## Nb2P5 (No. 12)
derived from the RPA on formation and cohesion (on PBEsol's orbitals) results
random-phase approximation (RPA) formation energy E_f normalized per P atom: -0.91 eV